Calculated properties

NaCaPuBr$_{6}$ in No. 163
functional: r2SCAN+rVV10 shifted to the HSE06 gap
refractive index at 589 nm (across c): 1.76
refractive index at 589 nm (along c): 1.73

AgPO$_{2}$F$_{2}$ in No. 15
functional: r2SCAN shifted to the HSE06 gap
refractive index at 589 nm (along b): 1.54
refractive index at 589 nm (along a): 1.55
refractive index at 589 nm (perpendicular to the ab plane): 1.57